We ran r²SCAN+rVV10 on the reaction MoOCl4 → MoOCl3* + Cl* (dissociative adsorption) on bare Mo(110) facet (1.12 nm² cell) (remark: not checked against measurements) and found that its reaction energy ΔE, separated reactants → product is -6.57 eV.
We ran rev-vdW-DF2 on the reaction Ru(Me-amd)* → Ru(CH3NC(CH3)NCH2)* + H* on Ru(0001) (Me-amd: N,N'-dimethylacetamidinate) (remark: this method puts whole depositions too far uphill) and found that its ΔEr (each adsorbed species calculated separately) is -0.42 eV.